Calculated properties

crystal & symmetry & case & functional & remark & result \\
\hline
tetragonal titanium monoaluminide (TiAl) & #123 & $\mathrm{Br_{i}}$ diffusion, along the fastest direction [001], p(Br$_2$) = 1 bar, assuming a dilute solution and no compound formation & r2SCAN + harmonic transition-state theory & not checked against measurements; run without spin, though r2SCAN would give the crystal moments & log10 permeability in atoms/(m·s) at 100 °C -59.0; log10 permeability in atoms/(m·s) at 400 °C -24.8; log10 permeability in atoms/(m·s) at 800 °C -8.8 \\
Ta & Im-3m & P migration by the interstitial mechanism, under 1 bar of P2, as if the solution stayed dilute and no compound formed & r2SCAN + harmonic transition-state theory & not checked against measurements; beyond the dilute limit, so only a formal value & log10 permeability in atoms/(m·s) at 100 °C 15.6; log10 permeability in atoms/(m·s) at 400 °C 16.7; log10 permeability in atoms/(m·s) at 800 °C 17.3 \\
cubic molybdenum (Mo) & #229 & $\mathrm{I_{i}}$ diffusion, in 1 bar HI + 1 bar H$_2$, dilute limit assumed, compound phases excluded & PBEsol + harmonic transition-state theory on rescaled r2SCAN geometries and vibrations & not checked against measurements; the small cell strains the interstitial, raising its energy; the small cell strains the saddle, raising its energy & log10 permeability in atoms/(m·s) at 100 °C -132.6; log10 permeability in atoms/(m·s) at 400 °C -66.3; log10 permeability in atoms/(m·s) at 800 °C -35.5 \\
orthorhombic titanium monosilicide (TiSi) & #62 & $\mathrm{I_{i}}$ diffusion, in its stable configuration I displaces Si and occupies its site, along [100], where diffusion is fastest, I2 pressure of 1 bar, dilute limit assumed, compound formation neglected & RPBE + harmonic transition-state theory on rescaled r2SCAN geometries and vibrations & not checked against measurements; the lowest interstitial has a host atom off its site, which may take a high barrier to reach; in the undisturbed crystal it would dissolve less, bind to vacancies much more strongly and perhaps move faster; the small cell strains the interstitial, raising its energy; the small cell strains the saddle, raising its energy; one saddle of the network is mostly a move of host atoms, with an assumed prefactor & log10 permeability in atoms/(m·s) at 100 °C -116.6; log10 permeability in atoms/(m·s) at 400 °C -56.8; log10 permeability in atoms/(m·s) at 800 °C -29.1 \\
Ru2Al3 & I4/mmm & P migration by the interstitial mechanism, in the fastest direction, within the (001) plane, under 1 bar of P2, as if the solution stayed dilute and no compound formed & r2SCAN + harmonic transition-state theory & not checked against measurements & log10 permeability in atoms/(m·s) at 100 °C -22.5; log10 permeability in atoms/(m·s) at 400 °C -4.8; log10 permeability in atoms/(m·s) at 800 °C 3.4 \\
trigonal tungsten hemicarbide (W$_2$C) & #162 & $\mathrm{O_{i}}$ diffusion, parallel to the (001) plane, where diffusion is fastest, p(O$_2$) = 1 bar, dilute limit, compound formation neglected & PBEsol + harmonic transition-state theory on rescaled r2SCAN geometries and vibrations & not checked against measurements; beyond the dilute limit, so only a formal value & log10 permeability in atoms/(m·s) at 100 °C 10.2 \\
cubic platinum dialuminide (PtAl$_2$) & #225 & $\mathrm{I_{i}}$ diffusion, lowest-energy state has I occupying a Pt site with that Pt displaced, partial pressures of HI and H$_2$ both 1 bar, assuming dilute solution and no compound & PBEsol + harmonic transition-state theory on rescaled r2SCAN geometries and vibrations & not checked against measurements; the lowest interstitial has a host atom off its site, which may take a high barrier to reach; in the undisturbed crystal it would dissolve less, bind to vacancies much more strongly and perhaps move faster & log10 permeability in atoms/(m·s) at 100 °C -40.6; log10 permeability in atoms/(m·s) at 400 °C -14.5; log10 permeability in atoms/(m·s) at 800 °C -2.4 \\
orthorhombic zirconium disilicide (ZrSi$_2$) & #63 & $\mathrm{C_{i}}$ diffusion, parallel to [001], where diffusion is fastest, CH$_4$ and H$_2$ partial pressures of 1 bar each, dilute-solution approximation, ignoring compound formation & r2SCAN+rVV10 + harmonic transition-state theory on rescaled r2SCAN geometries and vibrations & not checked against measurements; the barrier within one plane is at rougher settings; one hop wasn't confirmed by a DFT saddle, so a barrier may be higher & log10 permeability in atoms/(m·s) at 100 °C -36.0; log10 permeability in atoms/(m·s) at 400 °C -7.6; log10 permeability in atoms/(m·s) at 800 °C 5.8 \\